Computed values

| formula | system | method | remark | result |
|---|---|---|---|---|
| the aqueous oxidation of the Ge-Si bond of Ge(SiH3)(OH)2-SiH3 (a cluster model of SiGe) by H2O2 | 1 further explicit water, etchant at 1 mol/L, multistep oxidation | ωB97M-V/SMD//B3LYP-D4 | this method missed its lab check; the change with temperature is unreliable; ωB97M-V's barriers for Ge and SiGe are far above those from measured etch rates | log10 of the reaction rate per bond in 1/s from the Eyring equation at 80 °C with 1 M etchant -2.1 |
| the aqueous oxidation of the Ga-P bond of Ga(OH)2(H2O)-PH2 (a cluster model of GaP) by Cl2 | 3 further explicit waters, etchant at 1 mol/L, multistep oxidation | PBE0-D3(BJ)/SMD//B3LYP-D4 | this method missed its lab check; the change with temperature is unreliable; rough, as its top isn't a saddle; the metal has fewer neighbors than in many solids, so may react far more easily than its film; the metal may hold too few waters; ωB97M-V's barriers on metals are below measured ones | log10 of the reaction rate per bond in 1/s from the Eyring equation at 80 °C with 1 M etchant 11.8 |
| aqueous Si(SiH3)2(OH)-SiH3 + H2O reaction assisted by NH3 (Si–Si cleavage in a cluster model of silicon) | 3 further explicit waters, etchant at 1 mol/L, direct path with no adduct | ωB97M-V/C-PCM//B3LYP-D4 | this method missed its lab check; the change with temperature is unreliable | log10 of the reaction rate per bond in 1/s from the Eyring equation at 80 °C with 1 M etchant 1.6 |
| the aqueous oxidation of the Si-H bond of Si-H on the dimer of a nine-atom cage cut from Si(100) and capped with H (a cluster model of silicon) by H2O2 with HCl | 3 further explicit waters, etchant at 1 mol/L, its parts already together, one-step oxidation | LC-ωPBE-D3(BJ)/SMD//B3LYP-D4 | this method missed its lab check; the change with temperature is unreliable | base-10 logarithm of the per-bond Eyring rate in s⁻¹ at 80 °C and a pre-associated etchant concentration of 1 mol L⁻¹ -11.4 |
| HCl-mediated Ti–O bond scission in the TiO2 model cluster Ti(OH)2F-OTi(OH)3 in water | 3 further explicit waters, etchant at 1 mol/L, its parts already together, a path on which the metal first binds the new group | ωB97M-V/C-PCM//B3LYP-D4 | this method missed its lab check; the change with temperature is unreliable; a lower path may exist; the metal has fewer neighbors than in many solids, so may react far more easily than its film; the metal may hold too few waters; ωB97M-V's barriers on metals are below measured ones; forms with a further bridge, which can be much lower, were left out | base-10 logarithm of the per-bond Eyring rate in s⁻¹ at 80 °C and a pre-associated etchant concentration of 1 mol L⁻¹ 4.2 |
| HF-mediated Al–P bond scission in the AlP model cluster Al(OH)2(H2O)-PH2 in water | 3 further explicit waters, etchant at 1 mol/L, a path on which the metal first binds the new group | ωB97M-V/C-PCM//B3LYP-D4 | this method missed its lab check; the change with temperature is unreliable; the metal has fewer neighbors than in many solids, so may react far more easily than its film; the metal may hold too few waters; ωB97M-V's barriers on metals are below measured ones | log10 of the reaction rate per bond in 1/s from the Eyring equation at 80 °C with 1 M etchant 6.6 |
| Ti–O bond cleavage in the titanium silicate cluster model TiF3–OSi(OH)3 by aqueous H2O2 with the reagent's O–O bond left intact | 3 further explicit waters, etchant at 1 mol/L, a path on which the metal first binds the new group | ωB97M-V/C-PCM//B3LYP-D4 | this method missed its lab check; the change with temperature is unreliable; the metal has fewer neighbors than in many solids, so may react far more easily than its film; the metal may hold too few waters; ωB97M-V's barriers on metals are below measured ones; forms with a further bridge, which can be much lower, were left out | log10 of the reaction rate per bond in 1/s from the Eyring equation at 80 °C with 1 M etchant 5.8 |
| the aqueous cleavage of the Ge-Ge bond of Ge(OH)-Ge at a corner of a ten-atom cage cut from germanium and capped with H, as on a (111) face (a cluster model of germanium) by OH⁻ | 3 further explicit waters, etchant at 1 mol/L, direct path with no adduct | r2SCAN-D4/SMD//B3LYP-D4 | this method missed its lab check; the change with temperature is unreliable; ωB97M-V's barriers for Ge and SiGe are far above those from measured etch rates | log10 of the reaction rate per bond in 1/s from the Eyring equation at 80 °C with 1 M etchant 0.0 |
| aqueous reaction of the F⁻ ion with B(OH)2-OSi(OH)3 (a cluster representing borosilicate glass) that breaks the B-O bond | 1 further explicit water, etchant at 1 mol/L, associative path | ωB97M-V/C-PCM//B3LYP-D4 | this method missed its lab check; the change with temperature is unreliable; with so few waters the barrier may be far off | log10 of the reaction rate per bond in 1/s from the Eyring equation at 80 °C with 1 M etchant 0.6 |
| wet-etch reaction in which liquid water breaks the Si-Si bond of silicon modeled as a SiH2(SiH3)-SiH3 cluster | 1 further explicit water, in pure water, direct path with no adduct | PBE0-D3(BJ)/SMD//B3LYP-D4 | this method missed its lab check; the change with temperature is unreliable | common logarithm of the transition-state theory (TST) rate per bond per second in pure water at 80 °C -11.3; common logarithm of the transition-state theory (TST) rate per bond per second in pure water at 160 °C -8.0 |
| aqueous cleavage of the Si-O bond of Si-OH at a corner of the cube Si8O12, whose other corners bear H (a cluster model of SiO2) by water | 3 further explicit waters, in pure water, associative path | PBE0-D3(BJ)/SMD//B3LYP-D4 | this method missed its lab check; the change with temperature is unreliable | common logarithm of the transition-state theory (TST) rate per bond per second in pure water at 80 °C -2.3; common logarithm of the transition-state theory (TST) rate per bond per second in pure water at 160 °C -1.4 |
| the aqueous cleavage of the Ge-O bond of Ge(OH)3-OH by HF with H3O⁺ | 3 further explicit waters, etchant at 1 mol/L, its parts already together, associative path | PBE0-D3(BJ)/SMD//B3LYP-D4 | this method missed its lab check | base-10 logarithm of the per-bond Eyring rate in s⁻¹ at 25 °C and a pre-associated etchant concentration of 1 mol L⁻¹ 6.5 |
| wet-etch reaction in which liquid water breaks the Si-Si bond of silicon modeled as a SiH(SiH3)2-SiH3 cluster | 4 further explicit waters, in pure water, direct path with no adduct | LC-ωPBE-D3(BJ)/SMD//B3LYP-D4 | this method missed its lab check; the change with temperature is unreliable | common logarithm of the transition-state theory (TST) rate per bond per second in pure water at 80 °C -12.1; common logarithm of the transition-state theory (TST) rate per bond per second in pure water at 160 °C -9.1 |
| hydrolytic cleavage of the germanium–silicon bond of the SiGe model compound Ge(SiH3)(OH)2-SiH3 by H2O in an aqueous medium | 1 further explicit water, in pure water, direct path with no adduct | ωB97M-V/C-PCM//B3LYP-D4 | this method missed its lab check; the change with temperature is unreliable; ωB97M-V's barriers for Ge and SiGe are far above those from measured etch rates | common logarithm of the transition-state theory (TST) rate per bond per second in pure water at 80 °C -13.0; common logarithm of the transition-state theory (TST) rate per bond per second in pure water at 160 °C -9.4 |
| the aqueous oxidation of the Si-Ge bond of SiF3-Ge(GeH3)3 (a cluster model of SiGe) by HO2⁻ | 3 further explicit waters, etchant at 1 mol/L, multistep oxidation | PBE0-D3(BJ)/SMD//B3LYP-D4 | this method missed its lab check; the change with temperature is unreliable; another path, with a much lower barrier, may be taken instead; ωB97M-V's barriers for Ge and SiGe are far above those from measured etch rates | log10 of the reaction rate per bond in 1/s from the Eyring equation at 80 °C with 1 M etchant 7.2 |
| the aqueous cleavage of the Ta-O bond of TaO(OH)2-OTaO(OH)2 (a cluster model of Ta2O5) by water | 4 further explicit waters, in pure water, hydrolysis | PBE0-D3(BJ)/SMD//B3LYP-D4 | this method missed its lab check; the change with temperature is unreliable; the metal has fewer neighbors than in many solids, so may react far more easily than its film; the metal may hold too few waters; ωB97M-V's barriers on metals are below measured ones; forms with a further bridge, which can be much lower, were left out | common logarithm of the transition-state theory (TST) rate per bond per second in pure water at 80 °C 3.7; common logarithm of the transition-state theory (TST) rate per bond per second in pure water at 160 °C 5.3 |
| F⁻ attack on the germanium model cluster Ge(OH)F2-GeH3 with Ge–Ge bond rupture in aqueous solution | 3 further explicit waters, etchant at 1 mol/L, associative path | LC-ωPBE-D3(BJ)/SMD//B3LYP-D4 | this method missed its lab check; the change with temperature is unreliable; B3LYP-D4 and ωB97M-V disagree, so the saddle may be misplaced; ωB97M-V's barriers for Ge and SiGe are far above those from measured etch rates | log10 of the reaction rate per bond in 1/s from the Eyring equation at 80 °C with 1 M etchant -12.8 |
| aqueous oxidation of the SiF-Si back bond at a corner site of an H-capped Si10 cluster modelling silicon (111), by H2O2 with HCl | 3 further explicit waters, etchant at 1 mol/L, its parts already together, multistep oxidation | PBE0-D3(BJ)/SMD//B3LYP-D4 | this method missed its lab check; the change with temperature is unreliable | base-10 logarithm of the per-bond Eyring rate in s⁻¹ at 80 °C and a pre-associated etchant concentration of 1 mol L⁻¹ -2.3 |
| the aqueous cleavage of the Si-O bond of Si(CH3)(OH)2-OSiH3 (a cluster model of a low-k organosilicate) by H3PO4 | 4 further explicit waters, etchant at 1 mol/L, associative path | r2SCAN-D4/SMD//B3LYP-D4 | this method missed its lab check; the change with temperature is unreliable | log10 of the reaction rate per bond in 1/s from the Eyring equation at 80 °C with 1 M etchant 1.1; log10 of the reaction rate per bond in 1/s from the Eyring equation at 160 °C with 1 M etchant 1.2 |
| the aqueous cleavage of the Cd-Se bond of Cd(OH)(H2O)2-SeH (a cluster model of CdSe) by HF | 3 further explicit waters, etchant at 1 mol/L, a path on which the metal first binds the new group | r2SCAN-D4/SMD//B3LYP-D4 | this method missed its lab check; the change with temperature is unreliable; the metal has fewer neighbors than in many solids, so may react far more easily than its film; the metal may hold too few waters; ωB97M-V's barriers on metals are below measured ones | log10 of the reaction rate per bond in 1/s from the Eyring equation at 80 °C with 1 M etchant 3.6 |
| F⁻-induced scission of the Sn–O bond of SnF3-OSi(OH)3 (a model cluster for Sn silicate) in water | 3 further explicit waters, etchant at 1 mol/L, a path on which the metal first binds the new group | LC-ωPBE-D3(BJ)/SMD//B3LYP-D4 | this method missed its lab check; the change with temperature is unreliable; rough, as its top isn't a saddle; the metal has fewer neighbors than in many solids, so may react far more easily than its film; the metal may hold too few waters; ωB97M-V's barriers on metals are below measured ones; forms with a further bridge, which can be much lower, were left out | log10 of the reaction rate per bond in 1/s from the Eyring equation at 80 °C with 1 M etchant 2.4 |
| the aqueous cleavage of the Si-O bond of SiF3-OAl(OH)2(H2O) (a cluster model of a silicate of Al) by acid hydrolysis with H3O⁺ | 3 further explicit waters, etchant at 1 mol/L, associative path | PBE0-D3(BJ)/SMD//B3LYP-D4 | this method missed its lab check; the change with temperature is unreliable; the metal has fewer neighbors than in many solids, so may react far more easily than its film; the metal may hold too few waters; forms with a further bridge, which can be much lower, were left out | log10 of the reaction rate per bond in 1/s from the Eyring equation at 80 °C with 1 M etchant 6.4; log10 of the reaction rate per bond in 1/s from the Eyring equation at 160 °C with 1 M etchant 6.4 |
| reaction of the SiO2 model cluster Si(OSiH3)3-OSiH3 with HF2⁻ and NH4⁺ in water that breaks the Si–O bond | 3 further explicit waters, etchant at 1 mol/L, its parts already together, associative path | r2SCAN-D4/SMD//B3LYP-D4 | this method missed its lab check; the change with temperature is unreliable | base-10 logarithm of the per-bond Eyring rate in s⁻¹ at 80 °C and a pre-associated etchant concentration of 1 mol L⁻¹ 3.2 |
| aqueous cleavage of the Si-O bond of Si(OH)2-O in the ring Si(OH)2O(SiH2O)2 (a cluster model of strained SiO2) by F⁻ with NH4⁺ | 3 further explicit waters, etchant at 1 mol/L, its parts already together, associative path | ωB97M-V/C-PCM//B3LYP-D4 | this method missed its lab check; the change with temperature is unreliable | base-10 logarithm of the per-bond Eyring rate in s⁻¹ at 80 °C and a pre-associated etchant concentration of 1 mol L⁻¹ 5.1 |